First-principles data

Task: estimate the r²SCAN result for the Zn 2p core level of BeZnGe2As4 (space group I-4) (reference: zinc, in space group 194).
Answer: core-electron binding energy (CEBE) measured from the VB top 1021.47 eV, XPS chemical shift -0.33 eV, initial-state contribution to the core-level shift -0.86 eV and BE shift due to core-hole screening 0.53 eV

Q: What does r²SCAN give for the 2p core orbital of zinc in Cd$_3$ZnSe$_4$ (cadmium zinc selenide) (space group P-43m) (reference: zinc, in space group 194)?
A: The core-electron binding energy (CEBE) measured from the VB top is 1021.08 eV, the XPS chemical shift is -0.72 eV, the initial-state contribution to the core-level shift is -1.84 eV and the BE shift due to core-hole screening is 1.13 eV.

Q: What does HSE give for the 2p3/2 core orbital of magnesium in MgP$_4$Si$_2$Zn (space group I-4)?
A: The core-electron binding energy (CEBE) measured from the VB top is 48.65 eV.

Task: estimate the r²SCAN result for the Te 3d core level of pyrite-type MgTe2 (space group Pa-3) (reference: NiTe2, in space group 164).
Answer: core-electron binding energy (CEBE) measured from the VB top 572.48 eV, XPS chemical shift -0.14 eV, initial-state contribution to the core-level shift -1.10 eV and BE shift due to core-hole screening 0.96 eV

Task: estimate the HSE result for the 2p3/2 core orbital of scandium in delafossite copper scandium oxide (space group R-3m).
Answer: core-electron binding energy (CEBE) measured from the VB top 399.34 eV

Q: What does r²SCAN give for the 2p core orbital of sulfur in SSe$_2$Zn$_3$ (space group Cc) (reference: 2H-TaS2, in space group 194)?
A: The core-electron binding energy (CEBE) measured from the VB top is 161.25 eV, the XPS chemical shift is 0.44 eV, the initial-state contribution to the core-level shift is -0.24 eV and the BE shift due to core-hole screening is 0.68 eV.

Q: What does HSE give for the 2p3/2 core orbital of magnesium in MgZnSe$_2$ (magnesium zinc selenide) (space group P-4m2)?
A: The core-electron binding energy (CEBE) measured from the VB top is 48.95 eV.

Q: What does HSE give for the 3d5/2 core orbital of antimony in NaBeSb (sodium beryllium antimonide) (space group P6$_3$/mmc)?
A: The core-electron binding energy (CEBE) measured from the VB top is 524.36 eV.

Task: estimate the r²SCAN result for the 3d core orbital of tellurium in ditellurium pentoxide (space group P2$_1$) (reference: NiTe2, in space group 164).
Answer: core-electron binding energy (CEBE) measured from the VB top 575.18 eV, XPS chemical shift 2.56 eV, initial-state contribution to the core-level shift 0.67 eV and BE shift due to core-hole screening 1.89 eV

Task: estimate the HSE result for the Ga 2p3/2 core level of β-GaS (space group P63/mmc).
Answer: core-electron binding energy (CEBE) measured from the VB top 1114.07 eV

Q: What does HSE give for the Sn 3d5/2 core level of Ag2MgSnS4 (space group I-4)?
A: The core-electron binding energy (CEBE) measured from the VB top is 482.84 eV.

Q: What does r²SCAN+U give for the 3d5/2 core orbital of lanthanum in low-temperature orthorhombic La$_2$NiO$_4$?
A: The core-electron binding energy (CEBE) measured from the VB top is 829.82 eV.

Q: What does HSE give for the 3d5/2 core orbital of germanium in GeIn$_7$IrO$_8$ (space group F-43m)?
A: The core-electron binding energy (CEBE) measured from the VB top is 29.85 eV.

Q: What does r²SCAN+U give for the 2p3/2 core orbital of magnesium in CrF$_2$MgO$_8$P$_2$V (space group P-1)?
A: The core-electron binding energy (CEBE) measured from the VB top is 51.33 eV.

Q: What does r²SCAN give for the 3d core orbital of antimony in In$_3$GaSb$_4$ (indium gallium antimonide) (space group P-43m) (reference: antimony, in space group 166)?
A: The core-electron binding energy (CEBE) measured from the VB top is 527.54 eV, the XPS chemical shift is -0.66 eV, the initial-state contribution to the core-level shift is -0.95 eV and the BE shift due to core-hole screening is 0.29 eV.

Task: estimate the r²SCAN result for the 3d core orbital of tin in chalcopyrite zinc tin antimonide (reference: white tin, in space group 141).
Answer: core-electron binding energy (CEBE) measured from the VB top 485.65 eV, XPS chemical shift 0.75 eV, initial-state contribution to the core-level shift 0.35 eV and BE shift due to core-hole screening 0.40 eV